Computed values

amorphous SiO2 with 2.1 OSiMe3 and 2.1 OH per nm², surface O atom (bonded to 2 Si; 4.9 Å below the surface's top heavy atom; one of 17 alike) by r2SCAN on r2SCAN+rVV10 geometries (remark: one small patch, and a learned potential made the glass; the surface is metastable, as it has a lower form) -> ground-state QTAIM charge of O -1.61 e, O Bader charge (core-hole state, incl. hole charge) -0.90 e, range of initial-state O 1s core-level shifts among like atoms (max − min) 0.95 eV
deposition of solid Mo from gaseous MoO$_2$Cl$_2$ and H$_2$ by MoO$_2$Cl$_2$ + 3 H$_2$ → Mo + 2 HCl + 2 H$_2$O, with all other species gaseous by CCSD(T) with measured sublimation enthalpies -> ΔH$_{rxn}$(298 K) -0.69 eV